Calculations on MgCu₂SiSSe₃ (#8) ((001)-plane biaxial strain: +1.6%, cell clamped out of plane) with MS2 yield a directionally averaged hole effective mass (harmonic mean) of 0.541 m₀.
Calculations on Ga₂GeTe (#39) with r2SCAN (remark: doubtful) yield a directionally averaged hole effective mass (harmonic mean) of 0.239 m₀.
With r2SCAN, we obtain for Sr₄N₂FBr (#166) (remark: doubtful) a directionally averaged hole effective mass (harmonic mean) of 2.956 m₀.
Calculations on SiH8 (I-4m2) (at 1 GPa) with r2SCAN+D3(BJ) yield a directionally averaged hole effective mass (harmonic mean) of 2.164 m₀.